Calculated properties

HgPb3S2Se2 (Cm, #8) | DFT-PBE | conduction-band effective mass 0.34 mₑ
LaScNb2O8 (I-4), -1.5% uniaxial strain along [001] | DFT-PBE (remark: doubtful) | conduction-band effective mass 2.18 mₑ
alpha-MoTe2 | GLLB-SC | conduction-band effective mass 0.49 mₑ
ZrHfO4 (P-4m2, #115), +1.6% uniaxial strain along [110] | DFT-PBE | conduction-band effective mass 0.86 mₑ